Task: estimate the PBEsol result for a (100)-oriented surface of Si3C2Ge in Imm2, #44 (9.4 Å thick film).
Answer: average nearest-neighbor distance 1.957 Å, extent of the slab's atomic coordinates along the surface normal 9.355 Å and minimum interatomic distance 1.802 Å

Q: What does PBE+D3(BJ) give for an atomically thin sheet of SnGeS2Se2 in Pm, #6 (3-layer slab)?
A: The average nearest-neighbor distance is 2.526 Å, the vertical height h between the lowest and highest atoms is 14.78 Å and the average interlayer spacing is 5.874 Å.

Q: What does PBE give for a (110)-oriented surface of intermetallic Co2PtPd in Pmmm, #47 (6.5 Å thick film)?
A: The average nearest-neighbor distance is 2.585 Å, the extent of the slab's atomic coordinates along the surface normal is 4.420 Å and the minimum interatomic distance is 2.571 Å.

Task: estimate the PBE result for a (100)-oriented surface of CdSiO3 in C2/m, #12 (20.2 Å thick film).
Answer: average nearest-neighbor distance 1.760 Å, extent of the slab's atomic coordinates along the surface normal 19.93 Å and minimum interatomic distance 1.608 Å

Q: What does PBEsol give for a (010)-oriented surface of intermetallic Fe2Co in Fmmm, #69 (9.9 Å thick film)?
A: The average nearest-neighbor distance is 2.395 Å, the extent of the slab's atomic coordinates along the surface normal is 7.984 Å and the minimum interatomic distance is 2.345 Å.

Task: estimate the PBEsol result for the (111) surface of L12 Ni3Mn in Pm-3m (8.1 Å film).
Answer: average nearest-neighbor distance 2.446 Å, extent of the slab's atomic coordinates along the surface normal 6.204 Å and minimum interatomic distance 2.440 Å

Task: estimate the PBEsol result for a thin (110)-oriented layer of intermetallic ScAg (thickness ≈ 10 Å, Li substituted for the outermost Sc).
Answer: average nearest-neighbor distance 2.798 Å, vertical height h between the lowest and highest atoms 6.809 Å and distance from a substituted site to the nearest host atom in the film 2.817 Å

Task: estimate the PBEsol result for a (001)-oriented surface of intermetallic CoNiAl2 in P21, #4 (13.7 Å thick film).
Answer: average nearest-neighbor distance 2.368 Å, extent of the slab's atomic coordinates along the surface normal 12.91 Å and minimum interatomic distance 2.314 Å

Task: estimate the PBEsol result for a (100)-oriented surface of YAlSi (yttrium aluminum silicide) in Cmcm, #63 (6.0 Å thick film).
Answer: average nearest-neighbor distance 2.693 Å, extent of the slab's atomic coordinates along the surface normal 4.125 Å and minimum interatomic distance 2.605 Å

Q: What does r2SCAN+D3(BJ) give for an atomically thin sheet of VF4 (vanadium fluoride) in P21/c, #14 (number of layers: 1)?
A: The average nearest-neighbor distance is 1.813 Å, the vertical height h between the lowest and highest atoms is 3.227 Å, the unit-cell edge length a is 4.915 Å and the cell parameter along the b axis is 5.326 Å.

Task: estimate the PBEsol result for a (11-20)-oriented surface of BiSb (bismuth antimonide) in R3m, #160 (6.7 Å thick film).
Answer: average nearest-neighbor distance 2.856 Å, extent of the slab's atomic coordinates along the surface normal 4.209 Å and minimum interatomic distance 2.758 Å

Task: estimate the PBE+D3(BJ) result for an atomically thin sheet of SnGeSb4Se8 in Cm, #8 (number of layers: 1).
Answer: average nearest-neighbor distance 2.771 Å, vertical height h between the lowest and highest atoms 10.61 Å, unit-cell edge length a 3.995 Å and cell parameter along the b axis 6.923 Å